[DFT-PBEsol] TiW2CN2 (P-6m2), Bi substituting for W, 1 in 8: lattice constant a = 2.910 Å, lattice constant c = 8.440 Å, mean distance from the doped site to its 6 nearest neighbours = 2.356 Å, change in volume per atom = 3.981 %
[DFT (r2SCAN)] ordered In₀.₄Ga₀.₆As (Cm), Ge on the In site (Ge(In)) (site 1 of 2), dopant: Ge, 25%: lattice constant a = 13.65 Å, lattice constant b = 4.125 Å, lattice constant c = 10.13 Å, mean distance from the doped site to its 4 nearest neighbours = 2.522 Å, change in volume per atom = -0.557 %
[DFT-PBEsol] ordered Mo₀.₅W₀.₅O₃ (P4mm), P on the O site (P(O)) (next to 1 W), doped with 8.33% phosphorus and biaxially strained by +1.5% in the (001) plane: lattice constant a = 5.384 Å, lattice constant c = 4.342 Å, mean distance from the doped site to its nearest neighbour = 2.372 Å, change in volume per atom = 10.82 %
[DFT-PBEsol] HCdOCl (P6₃mc): lattice constant a = 3.667 Å, lattice constant c = 10.20 Å [observed: a = 3.67, c = 10.29 Å (E0_3 type)]
[DFT-PBE] Ti2Si3C5 (P3m1), Nb substituting for Ti (site 1 of 2), 25% Nb: lattice constant a = 3.187 Å, lattice constant c = 13.26 Å, mean distance from the doped site to its 4 nearest neighbours = 2.062 Å, change in volume per atom = 0.960 %
[DFT-PBE] MgMnF₄ (Cmmm): lattice constant a = 6.826 Å, lattice constant b = 6.848 Å, lattice constant c = 3.195 Å
[DFT-PBE] InAlS₃ (R3c): lattice constant a = 6.366 Å, lattice constant c = 17.03 Å
[DFT-PBEsol] SnSi₅Ge₅C (Pm): lattice constant a = 6.649 Å, lattice constant b = 3.826 Å, lattice constant c = 9.525 Å
[DFT-PBEsol] Al₃SbAs₂ (P3m1) (remark: doubtful): lattice constant a = 4.129 Å, lattice constant c = 10.13 Å, mean distance to the nearest neighbour = 2.492 Å
[DFT-PBE] Li₄Zn₄AsP₃ (P4̄3m): lattice constant a = 5.802 Å
[DFT-PBE] CdZn₅O₆ (P3m1), Al on the Zn site (Al(Zn)) (site 1 of 5), 1 of 15 replaced: lattice constant a = 3.318 Å, lattice constant c = 16.31 Å, mean distance from the doped site to its 4 nearest neighbours = 1.822 Å, change in volume per atom = -0.475 %
[DFT-PBE] VTaC₂ (R3̄m), Hf on the Ta site (Hf(Ta)), dopant: Hf, 14.3%: lattice constant a = 3.084 Å, lattice constant c = 14.93 Å, mean distance from the doped site to its 6 nearest neighbours = 2.239 Å, change in volume per atom = 0.701 %
[DFT (r2SCAN)] Ge₇Si₅ (P3m1), B on the Si site (B(Si)) (site 4 of 5), 1 of 15 replaced: lattice constant a = 3.879 Å, lattice constant c = 19.35 Å, mean distance from the doped site to its 4 nearest neighbours = 2.116 Å, change in volume per atom = -2.468 %
[DFT-PBEsol] ordered CdS₀.₅Se₀.₅ (P4/mmm): lattice constant a = 3.906 Å, lattice constant c = 5.527 Å
[DFT-PBE] ordered Hf₀.₅Ti₀.₅W₂ (F4̄3m): lattice constant a = 7.547 Å
[DFT-PBEsol] ordered In₀.₅Ga₀.₅Te (R3̄m), Ni on the In site (Ni(In)), 1 of 7 replaced: lattice constant a = 4.182 Å, lattice constant c = 20.40 Å, mean distance from the doped site to its 6 nearest neighbours = 2.713 Å, change in volume per atom = -3.284 %
[DFT-PBE] Ca₆AuMg (C2/m): lattice constant a = 12.45 Å, lattice constant b = 5.812 Å, lattice constant c = 8.136 Å, density = 2.752 g/cm³, mean distance to the nearest neighbour = 3.184 Å, β of the conventional cell = 108.8 °
[PBE+D3(BJ)] Zr₂S₂SeTe (Pm): lattice constant a = 6.111 Å, lattice constant b = 3.712 Å, lattice constant c = 6.450 Å, density = 5.143 g/cm³, mean distance to the nearest neighbour = 2.628 Å, β of the conventional cell = 90.12 °
[DFT-PBE] Sn₄S₅Se₂Te (Cm), As on the Se site (As(Se)), 1 of 4 replaced: lattice constant a = 13.20 Å, lattice constant b = 7.614 Å, lattice constant c = 7.676 Å, mean distance from the doped site to its 3 nearest neighbours = 2.760 Å, change in volume per atom = -1.258 %
[DFT-PBEsol] GeSnSi₄N₈ (P1), B on the Si site (B(Si)) (site 4 of 4), 1 of 8 replaced: lattice constant a = 5.713 Å, lattice constant b = 5.776 Å, lattice constant c = 5.767 Å, mean distance from the doped site to its 4 nearest neighbours = 1.658 Å, change in volume per atom = -2.213 %
[DFT-PBEsol] ordered W₀.₇₅Mo₀.₂₅Si₂ (P2/m), Mn on the W site (Mn(W)) (site 1 of 2), 1 of 6 replaced: lattice constant a = 4.490 Å, lattice constant b = 4.502 Å, lattice constant c = 7.794 Å, mean distance from the doped site to its 10 nearest neighbours = 2.554 Å, change in volume per atom = -1.556 %
[DFT-PBEsol] rock-salt AgCl (Fm-3m): lattice constant a = 5.444 Å, density = 5.899 g/cm³, mean distance to the nearest neighbour = 2.722 Å, mean distance from Ag to its 6 nearest neighbours = 2.722 Å [observed: a = 5.55 Å (cubic), density = 5.56 g/cm³ (single crystal, 293 K)]
[DFT (r2SCAN)] BaReO3 (Pm-3m), F substituting for O, 1 in 24: lattice constant a = 4.046 Å, mean distance from the doped site to its 2 nearest neighbours = 2.165 Å, change in volume per atom = 0.938 %
[DFT-PBE] defect stannite zinc indium selenide: lattice constant a = 5.859 Å, lattice constant c = 11.54 Å, density = 5.119 g/cm³, mean distance to the nearest neighbour = 2.536 Å, shortest distance between two atoms = 2.498 Å [observed: a = 5.71, c = 11.449 Å (defect zincblende, MgIn2Te4 type); ZnIn2Se4 (defect chalcopyrite, I-4): density = 5.44 g/cm³]
[DFT-PBEsol] TaTiW2 (P2/m), Bi substituting for W, 25% Bi: lattice constant a = 2.842 Å, lattice constant b = 4.469 Å, lattice constant c = 5.486 Å, mean distance from the doped site to its 14 nearest neighbours = 3.011 Å, change in volume per atom = 6.011 %
[DFT-PBE] Ag₂CaNI (P4/mmm): lattice constant a = 4.533 Å, lattice constant c = 5.056 Å, density = 6.340 g/cm³, mean distance to the nearest neighbour = 2.507 Å, mean distance from Ca to its 2 nearest neighbours = 2.528 Å
[r²SCAN+rVV10] GeBi2Se4 (R3m), Sb substituting for Ge, 1 in 4: lattice constant a = 4.102 Å, lattice constant c = 39.95 Å, mean distance from the doped site to its 3 nearest neighbours = 2.717 Å, change in volume per atom = 1.560 %
[DFT-PBE] Mg4ZnSe5 (I4/m): lattice constant a = 8.666 Å, lattice constant c = 5.481 Å
[rev-vdW-DF2] GeBi₂Se₂Te₂ (R3m), S on the Se site (S(Se)) (next to 6 Bi), 1 of 8 replaced: lattice constant a = 4.225 Å, lattice constant c = 40.29 Å, mean distance from the doped site to its 6 nearest neighbours = 3.040 Å, change in volume per atom = -0.639 %
[DFT-PBE] Rb₂LiFeF₆ (P3̄m1): lattice constant a = 6.077 Å, lattice constant c = 5.130 Å, density = 3.519 g/cm³, mean distance to the nearest neighbour = 2.189 Å, shortest distance between two atoms = 1.963 Å
[DFT (r2SCAN)] GaSnTe₂ (P4/mmm): lattice constant a = 4.355 Å, lattice constant c = 6.108 Å
[DFT (r2SCAN)] CuZnO₂ (P3m1): lattice constant a = 3.190 Å, lattice constant c = 15.69 Å